Simulation summary

When Al on Si's site next to P on Si's site in ZrSiO4 [I41/amd] (charge 0, atom: Al with 4 O at 1.72 to 1.73 Å, part of the defect) is calculated with r2SCAN, the ground-state q_Bader(Al) is 2.46 e.